First-principles data

We ran HSE on the (100) surface of Sc2Pd2Ag [P4/mbm] (3.7 Å thick) (remark: doubtful) and found that its DOS near EF (about ±0.2 eV) is 0.652 states/eV per atom.

When the (001) surface of Ti5Mo [P-1] (19.8 Å thick) is calculated with r2SCAN+SOC, the DOS near EF (about ±0.2 eV) is 1.324 states/eV per atom.

We ran SOGGA on the (11-20) surface of TaWMo4Al2 [R-3m] (11.1 Å thick) (remark: doubtful) and found that its DOS near EF (about ±0.2 eV) is 1.004 states/eV per atom.

We ran r²SCAN on the (110) surface of TaPtCuZn [F-43m] (8.7 Å thick) and found that its DOS near EF (about ±0.2 eV) is 0.614 states/eV per atom.

When Fe3Pt4Ni2 [C2/m] is calculated with r2SCAN+rVV10, the DOS near EF (about ±0.2 eV) is 0.600 states/eV per atom, the spin polarisation in the vicinity of the Fermi level is -56.88 % and the largest local spin magnetic moment μ_spin is 3.385 μB.

When the (100) surface of CaRhCoP2 [I-4m2] (7.8 Å thick) is calculated with r²SCAN, the DOS near EF (about ±0.2 eV) is 0.427 states/eV per atom and the largest local spin magnetic moment μ_spin is 0.002 μB.

We ran r²SCAN on MnNi2Al3 [P4/mmm] and found that its DOS near EF (about ±0.2 eV) is 0.482 states/eV per atom, its spin polarisation in the vicinity of the Fermi level is 4.48 % and its largest local spin magnetic moment μ_spin is 2.672 μB.

We ran BEEF-vdW on an ultrathin sheet of Zr3TaS8 [R-3m] (number of layers: 3) and found that its DOS near EF (about ±0.2 eV) is 0.360 states/eV per atom.

When the (11-20) surface of Hf4GeC2Bi [P-6m2] (8.3 Å thick) is calculated with HSE, the DOS near EF (about ±0.2 eV) is 0.337 states/eV per atom.

When the (010) surface of Y7Pd2S2 [Imm2] (22.3 Å thick) is calculated with HISS, the DOS near EF (about ±0.2 eV) is 0.751 states/eV per atom.

We ran SCAN+rVV10 on the (100) surface of SrMgIn3 [I-4m2] (4.7 Å film) (remark: doubtful) and found that its DOS near EF (about ±0.2 eV) is 0.380 states/eV per atom.

When the (001) surface of CrRh2Te4 [C2/m] (17.8 Å thick) is calculated with r²SCAN, the DOS near EF (about ±0.2 eV) is 0.550 states/eV per atom, the spin polarisation in the vicinity of the Fermi level is 23.24 % and the largest local spin magnetic moment μ_spin is 3.426 μB.

When the (11-20) surface of Mg4IrRhGe2 [P-6m2] (6.4 Å film) is calculated with GGA-PBEsol (remark: doubtful), the DOS near EF (about ±0.2 eV) is 0.510 states/eV per atom.

We ran SOGGA on the (101) surface of Ta2Mo5 [I4/mmm] (9.4 Å thick) and found that its DOS near EF (about ±0.2 eV) is 1.037 states/eV per atom.

When the (100) surface of LaNiSiN [P4/nmm] (9.5 Å thick) is calculated with BEEF-vdW, the DOS near EF (about ±0.2 eV) is 0.534 states/eV per atom.

We ran optB86b-vdW on the (110) surface of YRhPdZn [F-43m] (9.1 Å thick) (remark: doubtful) and found that its DOS near EF (about ±0.2 eV) is 0.485 states/eV per atom.

When the (110) surface of LaYAgZn [P4mm] (7.7 Å thick) is calculated with GGA-PBEsol (remark: doubtful), the DOS near EF (about ±0.2 eV) is 0.995 states/eV per atom.

We ran GGA-PBEsol on the (101) surface of HfMoN [P4/nmm] (8.8 Å thick) and found that its DOS near EF (about ±0.2 eV) is 0.649 states/eV per atom.

When MgY2Se3 [I4/mmm] is calculated with r²SCAN, the DOS near EF (about ±0.2 eV) is 0.286 states/eV per atom.

When the (110) surface of AuAgIn [I4mm] (4.5 Å film) is calculated with LDA (remark: doubtful), the DOS near EF (about ±0.2 eV) is 0.534 states/eV per atom.

When the (110) surface of CoAg3Zn4 [P4/mmm] (6.0 Å film) is calculated with r²SCAN (remark: doubtful), the DOS near EF (about ±0.2 eV) is 0.377 states/eV per atom.

When the (001) surface of AuSn2 [C2/c] (8.6 Å thick) is calculated with HISS, the DOS near EF (about ±0.2 eV) is 0.446 states/eV per atom.

When HgTl [Pm-3m] is calculated with SG4, the DOS near EF (about ±0.2 eV) is 0.486 states/eV per atom and the mean Fermi velocity ⟨vF⟩ is 11.90 10⁵ m/s.

We ran r2SCAN+rVV10 on the (100) surface of ZrCoSi [Pnma] (16.0 Å film) and found that its DOS near EF (about ±0.2 eV) is 0.683 states/eV per atom.

When the (10-10) surface of WRu5 [P-62m] (12.2 Å film) is calculated with HSE12s, the DOS near EF (about ±0.2 eV) is 0.864 states/eV per atom.

We ran MS1 on the (001) surface of Sc2InN [Cmcm] (6.7 Å film) and found that its DOS near EF (about ±0.2 eV) is 0.540 states/eV per atom.

When a thin (110)-oriented layer of V2Ga (film thickness ~11 Å) is calculated with GGA-PBEsol, the DOS near EF (about ±0.2 eV) is 1.018 states/eV per atom, the spin polarisation in the vicinity of the Fermi level is -11.59 % and the largest local spin magnetic moment μ_spin is 0.967 μB.

When the (100) surface of Hf4VGa3 [I4/mcm] (10.4 Å thick) is calculated with GGA-PBEsol, the DOS near EF (about ±0.2 eV) is 1.038 states/eV per atom.

When a (001) film of MgTaGe (about 14 Å thick (on the ordered crystal's own axes)) is calculated with SOGGA, the DOS near EF (about ±0.2 eV) is 0.570 states/eV per atom.

When Hf3ZrC4 [P4/mmm] is calculated with r2SCAN+rVV10+SOC, the DOS near EF (about ±0.2 eV) is 0.124 states/eV per atom.

We ran vdW-DF-cx on the (010) surface of Ba3LaO4 [C2/m] (5.7 Å thick) and found that its DOS near EF (about ±0.2 eV) is 0.322 states/eV per atom.

We ran OFR2 on the (100) surface of PtZn3 [Pmmn] (4.4 Å thick) and found that its DOS near EF (about ±0.2 eV) is 0.391 states/eV per atom.